Relaxed structures from a DFT study of the aqueous equilibrium [Hf(OH)4(H2O)2] + C4H6O4 ⇌ [Hf(C4H4O4)(OH)2(H2O)2] + 2 H2O; ligand, in any protonation state: succinate

They can include metastable forms and fragments. Learned potentials proposed many of the starting structures.

A dissolved species (4 C, 12 H, 1 Hf and 9 O atoms, singlet), relaxed in B3LYP-D4 in a continuum of water:
26
pbc="F F F"
Hf 0.614 0.143 1.76
O 0.503 0.675 -0.336
C 0.878 0.207 -1.475
O 1.999 -0.311 -1.654
C -0.124 0.259 -2.617
C -1.478 0.892 -2.263
C -2.022 0.3 -0.984
O -2.391 1.174 -0.068
O -2.08 -0.917 -0.798
H -0.255 -0.781 -2.955
H 0.338 0.796 -3.459
H -2.191 0.683 -3.076
H -1.395 1.98 -2.155
O 2.592 -0.615 0.917
O 1.194 2.014 2.178
O -0.13 -1.868 0.874
O 1.204 -0.736 3.438
O -1.398 0.342 2.151
H -2.228 0.783 0.863
H 2.942 -1.477 1.194
H 2.575 -0.594 -0.084
H 1.132 2.764 1.571
H 0.518 -2.388 0.372
H -0.882 -1.695 0.259
H 1.955 -1.266 3.732
H -1.871 -0.364 2.616

A dissolved species (4 C, 14 H, 1 Hf and 10 O atoms, singlet), relaxed in B3LYP-D4 in a continuum of water:
29
pbc="F F F"
Hf 0.529 -1.4 -0.75
O 0.731 0.266 0.647
C 0.132 0.657 1.716
O -0.417 -0.137 2.514
C 0.051 2.149 1.951
C -1.063 2.786 1.088
C -0.739 2.752 -0.404
O 0.132 3.526 -0.852
O -1.371 1.903 -1.133
H -0.169 2.332 3.011
H 1.02 2.609 1.705
H -2.02 2.278 1.279
H -1.164 3.838 1.393
O -0.25 -2.705 -2.067
O -0.321 -2.307 1.136
O 0.189 0.201 -2.308
O 1.757 -3.283 -0.202
O -1.643 -0.63 -0.589
O 2.453 -1.07 -1.283
H -0.37 0.988 -2.017
H -1.714 0.371 -0.644
H 1.35 -4.153 -0.351
H -1.091 -2.554 -2.52
H 2.773 -0.176 -1.463
H 0.177 -3.027 1.553
H 2.612 -3.292 -0.665
H -2.144 -0.91 0.192
H -0.403 -1.562 1.822
H 0.972 0.553 -2.759

A dissolved species (4 C, 10 H, 1 Hf and 8 O atoms, singlet), relaxed in B3LYP-D4 in a continuum of water:
23
pbc="F F F"
Hf -0.592 1.178 -0.28
O -0.553 -0.484 -1.542
C -0.519 -1.786 -1.474
O -0.31 -2.478 -2.475
C -0.733 -2.423 -0.11
C 0.534 -2.442 0.759
C 0.985 -1.126 1.38
O 0.243 -0.078 1.186
O 2.013 -1.093 2.064
H -1.053 -3.461 -0.273
H -1.539 -1.891 0.416
H 0.377 -3.134 1.603
H 1.392 -2.849 0.199
O 1.677 1.4 -0.759
O -0.132 2.803 1.239
O -0.776 2.546 -1.702
O -2.472 1.043 0.342
H 2 2.219 -1.169
H 2.334 1.15 -0.089
H 0.461 2.594 1.981
H 0.127 3.682 0.915
H -0.232 3.036 -2.33
H -3.233 1.595 0.118

A dissolved species (4 C, 12 H, 1 Hf and 9 O atoms, singlet), relaxed in B3LYP-D4 in a continuum of water:
26
pbc="F F F"
Hf -0.108 -0.404 -1.077
O -0.367 -1.436 0.798
C -0.917 -1.345 1.97
O -1.149 -2.349 2.658
C -1.25 0.046 2.492
C 0.003 0.905 2.732
C 0.844 1.078 1.487
O 0.197 1.168 0.368
O 2.085 1.106 1.532
H -1.807 -0.055 3.433
H -1.903 0.542 1.758
H -0.311 1.912 3.056
H 0.632 0.488 3.531
O 0.353 -0.512 -3.352
O -0.122 1.695 -2.124
O 2.177 -0.104 -0.959
O 0.279 -2.342 -1.606
O -2.083 -0.356 -1.382
H -0.729 1.84 -2.868
H 0.926 0.147 -3.777
H 0.228 -2.971 -0.873
H -2.601 0.446 -1.532
H 2.444 0.352 -0.124
H -0.285 2.412 -1.489
H 2.754 -0.876 -1.069
H 0.709 -1.387 -3.583

A dissolved species with 12 outer waters (4 C, 34 H, 1 Hf and 20 O atoms, singlet), relaxed in B3LYP-D4 in a continuum of water:
59
pbc="F F F"
Hf -0.163 0.031 0.585
O 0.12 -1.613 -0.692
C 0.132 -2.896 -0.773
O -0.387 -3.488 -1.74
C 0.773 -3.711 0.335
C 1.835 -3.023 1.212
C 1.288 -2.236 2.39
O 0.499 -1.244 2.147
O 1.599 -2.551 3.552
H 1.217 -4.596 -0.141
H -0.058 -4.094 0.954
H 2.509 -3.791 1.611
H 2.44 -2.335 0.601
O 2.066 0.418 0.396
O -0.169 1.594 2.105
O -0.237 1.405 -0.925
O -2.11 -0.233 0.732
H 2.366 1.035 -0.311
H 2.657 0.514 1.196
H 0.399 1.609 2.927
H -0.648 2.464 1.983
H 0.587 1.838 -1.227
H -2.896 0.353 0.662
O -4.146 1.62 0.437
H -3.543 2.203 -0.093
H -4.836 1.34 -0.183
O 3.49 0.596 2.628
H 4.219 1.234 2.619
H 2.826 0.963 3.262
O -2.299 3.114 -0.91
H -1.526 2.487 -0.924
H -2.572 3.167 -1.854
O -1 0.676 -3.426
H -1.314 -0.262 -3.45
H -0.783 0.86 -2.476
O 2.375 2.039 -1.771
H 2.212 1.667 -2.676
H 2.79 2.905 -1.896
O -1.808 -1.953 -3.528
H -1.301 -2.492 -2.871
H -2.736 -2.053 -3.268
O 0.823 -0.831 5.505
H -0.131 -0.937 5.646
H 1.053 -1.488 4.794
O -1.533 3.837 1.673
H -0.983 4.635 1.692
H -1.857 3.771 0.748
O -0.449 -6.245 -1.929
H -0.422 -5.262 -1.861
H -0.95 -6.421 -2.739
O 1.418 1.44 4.216
H 1.164 0.642 4.76
H 1.498 2.182 4.835
O 1.653 0.871 -4.12
H 0.677 0.786 -3.971
H 1.743 1.408 -4.922
O -2.851 2.72 -3.618
H -2.516 3.364 -4.26
H -2.209 1.967 -3.65

A dissolved species with 12 outer waters (4 C, 34 H, 1 Hf and 20 O atoms, singlet), relaxed in B3LYP-D4 in a continuum of water:
59
pbc="F F F"
Hf -1.058 -0.052 0.503
O -1.571 -1.922 -0.36
C -1.419 -3.178 -0.086
O -1.498 -4.053 -0.964
C -1.105 -3.558 1.351
C 0.406 -3.583 1.625
C 1.143 -2.261 1.493
O 0.446 -1.175 1.478
O 2.383 -2.253 1.423
H -1.506 -4.563 1.538
H -1.601 -2.852 2.032
H 0.576 -3.927 2.66
H 0.914 -4.313 0.976
O 0.469 0.201 -1.082
O -0.129 1.786 1.262
O -2.338 0.907 -0.728
O -2.306 -0.019 2.088
H 0.432 1.042 -1.64
H 1.432 0.026 -0.849
H -0.737 2.447 1.733
H 0.528 2.314 0.729
H -2.269 1.079 -1.676
H -3.077 0.565 2.13
O -1.185 -3.33 -3.584
H -2.024 -2.985 -3.924
H -1.367 -3.563 -2.638
O 1.62 3.27 -0.168
H 2.538 2.894 -0.091
H 1.68 4.183 0.151
O 1.808 0.957 -4.484
H 1.535 1.14 -5.396
H 1.39 0.096 -4.258
O 4.023 2.057 0.017
H 3.741 1.133 -0.2
H 4.643 2.307 -0.684
O -1.983 2.633 5.002
H -1.742 1.675 4.929
H -2.88 2.641 5.369
O 0.732 -1.385 -3.385
H 0.043 -2.083 -3.522
H 0.485 -0.939 -2.548
O -3.876 2.564 0.816
H -4.347 3.221 0.283
H -3.371 2.008 0.168
O 0.456 2.375 -2.519
H 1.005 2.877 -1.879
H 1.043 2.059 -3.244
O -1.22 0.047 4.559
H -1.621 -0.051 3.655
H -1.643 -0.635 5.102
O 3.332 -1.941 -2.728
H 3.893 -1.553 -3.416
H 2.404 -1.816 -3.051
O -1.784 3.456 2.382
H -1.929 3.179 3.32
H -2.602 3.205 1.889
O 2.981 -0.39 -0.512
H 2.882 -1.015 0.245
H 3.222 -0.947 -1.295

A dissolved species with 12 outer waters (4 C, 36 H, 1 Hf and 21 O atoms, singlet), relaxed in B3LYP-D4 in a continuum of water:
62
pbc="F F F"
Hf -0.131 0.805 0.272
O 0.176 0.745 -1.9
C 0.598 -0.082 -2.779
O 1.663 -0.733 -2.632
C -0.258 -0.32 -4.009
C -1.471 0.608 -4.16
C -2.295 0.633 -2.894
O -2.521 1.816 -2.378
O -2.695 -0.412 -2.364
H -0.581 -1.373 -3.944
H 0.386 -0.257 -4.899
H -2.102 0.23 -4.98
H -1.158 1.63 -4.411
O 1.804 -0.431 0.101
O 0.957 2.476 0.353
O -1.079 -1.216 -0.285
O -0.236 0.257 2.216
O -1.978 1.629 0.056
H -2.479 1.754 -1.33
H 1.85 -1.328 0.54
H 1.971 -0.593 -0.863
H 1.76 2.636 -0.198
H -0.481 -1.946 -0.63
H -1.729 -1.053 -1.007
H 0.267 0.661 2.966
H -2.77 1.537 0.64
O -2.726 -0.133 3.277
H -2.668 -0.18 4.243
H -1.809 0.065 2.952
O -4.664 -0.825 -0.3
H -4.023 -0.605 -1.009
H -4.169 -1.434 0.291
O 1.101 1.38 4.328
H 1.672 0.734 4.77
H 1.712 1.934 3.775
O -4.291 1.283 1.496
H -4.551 0.566 0.871
H -3.862 0.81 2.243
O -0.113 -2.388 2.917
H -0.18 -1.43 2.667
H -0.963 -2.766 2.635
O 0.51 -3.117 -1.25
H 1.078 -3.222 -0.454
H 1.041 -2.571 -1.858
O 3.415 2.786 -0.921
H 3.516 2.241 -1.735
H 3.811 2.228 -0.219
O 3.735 1.127 -3.138
H 3.109 0.393 -2.969
H 4.613 0.716 -3.132
O 4.043 0.951 1.123
H 3.312 0.378 0.802
H 4.82 0.378 1.2
O 2.565 2.843 2.582
H 1.896 2.81 1.856
H 3.248 2.221 2.255
O -2.984 -2.286 1.501
H -2.252 -1.992 0.918
H -2.99 -1.611 2.214
O 1.827 -2.882 1.156
H 2.621 -3.255 1.565
H 1.133 -2.816 1.87

A dissolved species with 12 outer waters (4 C, 36 H, 1 Hf and 21 O atoms, singlet), relaxed in B3LYP-D4 in a continuum of water:
62
pbc="F F F"
Hf 0.525 -0.242 0.269
O 0.444 -0.596 -1.851
C 0.988 -1.283 -2.789
O 1.967 -2.035 -2.609
C 0.353 -1.153 -4.161
C -0.456 0.129 -4.344
C -1.632 0.247 -3.407
O -1.862 1.479 -2.982
O -2.36 -0.693 -3.097
H -0.288 -2.041 -4.297
H 1.142 -1.221 -4.924
H -0.876 0.151 -5.364
H 0.179 1.019 -4.237
O 2.523 -1.214 -0.106
O 1.36 1.583 -0.123
O -0.259 -2.36 0.286
O 0.981 -0.359 2.24
O -1.371 0.392 0.449
H -2.619 1.496 -2.31
H 2.934 -1.779 0.606
H 2.521 -1.69 -0.976
H 0.754 2.309 -0.401
H -0.768 -2.647 -0.522
H -0.821 -2.588 1.082
H 1.87 -0.101 2.565
H -2.118 0.588 -0.142
O 3.712 2.151 1.041
H 2.823 2.01 0.613
H 3.682 3.047 1.407
O -2.692 3.544 0.635
H -2.515 3.039 1.465
H -3.143 4.359 0.901
O -2.055 1.713 2.623
H -1.719 1.204 1.826
H -1.259 1.982 3.108
O 1.064 -2.769 3.415
H 1.217 -2.637 4.362
H 0.987 -1.851 3.028
O -1.576 -2.954 2.532
H -2.031 -2.163 2.906
H -0.724 -3.009 3.019
O -1.599 -3.102 -1.919
H -2.43 -3.554 -1.709
H -1.866 -2.286 -2.399
O 3.585 -2.436 2.031
H 3.759 -1.549 2.421
H 2.794 -2.746 2.52
O -0.478 3.433 -1.119
H -1.237 3.52 -0.501
H -0.808 2.855 -1.829
O -2.847 -0.763 3.696
H -2.615 0.135 3.363
H -3.813 -0.812 3.627
O -3.562 1.565 -1.013
H -4.518 1.426 -1.082
H -3.423 2.363 -0.444
O 2.84 1.56 -2.474
H 3.626 2.089 -2.272
H 2.331 1.541 -1.628
O 3.663 0.204 2.926
H 3.951 0.546 3.785
H 3.761 0.955 2.282
